First-principles data

tetragonal Pb2TiTaO6 (P4/mmm, #123), +1.6% [110] uniaxial strain; PBE (remark: doubtful); largest spin moment on one atom: 0.343 μB
orthorhombic RhNi2Cu (Cmmm, #65); MACE-MPA-0 (machine-learned potential); energy of formation: 0.04 eV/atom